At the SevenNet-l3i5 (machine-learned potential) level, CsNdO2 [R-3m] shows an energy of formation of -2.52 eV per atom.

According to DFT-r2SCAN, SrMg2Hg6 [Immm] has an energy of formation of -0.27 eV per atom.